Calculated properties

interstitial hydrogen near the 4H-SiC(11-20)/SiO2 interface, 1.5 Å into 4H-SiC from interface 1, bonded to 1 C + 1 Si at charge +1 and to 2 Si at charge -1
functional: HSE
remark: one site in one model; a metastable level; this method missed its lab check
(0/-1) charge transition level above the VBM of amorphous SiO2: 4.21 eV
CTL (0/-1) depth below the a-SiO2 CBM: 3.26 eV